Simulation summary

- Ta₂Ti₂Sc₉C₁₁ (P1̄): r2SCAN E_form -0.7 eV/atom
- AlIn₃P₄ (P4̄3m): r2SCAN+rVV10 bulk modulus B_0 76 GPa
- Hf₇RbN₈ (P6̄m2): r2SCAN mass per unit volume 11.91 g/cm3, decomposition energy ΔE_d (compound minus competing phases) 28 meV per atom, cohesive energy per atom 6.98 eV/atom, D(E_F) 0.15 per eV per atom
- Ag₂Pt (Cmcm), (001)-oriented surface: r2SCAN+rVV10 WF 5.0 eV
- Mo₂₀CsSb₈P₁₆ (P6̄m2): r2SCAN+rVV10 E_form -0.5 eV/atom
- beta-Y₂Si₂O₇, (110)-oriented surface, slab: large: the study of adsorption in HSE06+D4 (starting from r2SCAN's structures) OH adsorption energy (HSE06+D4) 1.72 eV
- MgZn2Mo2O9 (P21/m): HSE06 theoretical smallest direct gap 5.03 eV, theoretical band gap with SOC 5.03 eV
- Tc₅Ca₄O₂₀ (I4₁/a): r2SCAN shear elastic modulus 29 GPa, elastic modulus 76 GPa
- Ca₄P₂O (I4̄2d): r2SCAN+rVV10 volume per atom 22 A^3/atom
- Cu₅Y₃ (Pnma): r2SCAN mass per unit volume 6.48 g/cm3, decomposition energy ΔE_d (compound minus competing phases) 17 meV per atom, cohesive energy per atom 4.21 eV/atom, D(E_F) 0.62 per eV per atom
- Zr3Ti2Si3 (P63/mcm), (10-10) surface: r2SCAN γ_surf 2.2 J m⁻²
- CaCuSe4O10 (P-1): r2SCAN+U+rVV10 theoretical electronic band gap 2.1 eV
- Re6RuCN2 (P-6m2): r2SCAN bulk modulus B_0 407 GPa
- InPt (P6₃/mmc): r2SCAN bulk modulus B_0 130 GPa
- Cu₄Te₂SeF (I4̄2m): r2SCAN E_form -0.3 eV/atom
- Ni2Pt4Si3 (I4/mmm), (103) surface: the study of adsorption in HSE06+D4 (starting from r2SCAN's structures) energy of adsorption of hydrogen from D4-corrected HSE06 -0.12 eV, energy of adsorption of sulfur from D4-corrected HSE06 -1.00 eV, hydrogen adsorption energy minus sulfur adsorption energy using HSE06 with the D4 dispersion correction 0.88 eV
- TiSi₂ (I4/mmm): r2SCAN E_form -0.3 eV/atom; vs experiment: TiSi2 (Fddd): formation enthalpy -0.62 eV/atom (298 K)
- SrCaCu4 (Imm2): r2SCAN net magnetization 0.0 μ_B/atom
- AlGa₂Mn₃ (Cmmm): r2SCAN net magnetization 0.0 μ_B/atom
- Nb₅KO₈ (C2/m): r2SCAN net magnetization 0.0 μ_B/atom
- CdMgSrP₂ (P2₁/m): HSE06 with spin-orbit coupling offset of the lowest direct bandgap above the fundamental bandgap (HSE06 hybrid functional with spin–orbit interaction) 0.10 eV, spin–orbit lowering of the HSE06 gap E_g 0.01 eV
- Li2Rh3Sn (P-3m1), (10-11) surface: r2SCAN+rVV10 γ_surf 1.8 J m⁻²
- AlLaSi (P6̄m2): r2SCAN volume per atom 23 A^3/atom
- monoclinic MnCuO₂, (100)-oriented surface, on: cation: r2SCAN+U energy of adsorption of H₂O at a metal or metalloid ion site -0.43 eV, energy of adsorption of NH₃ at a metal or metalloid ion site -0.53 eV, adsorption energy difference (H₂O minus NH₃) at a metal or metalloid cation site 0.10 eV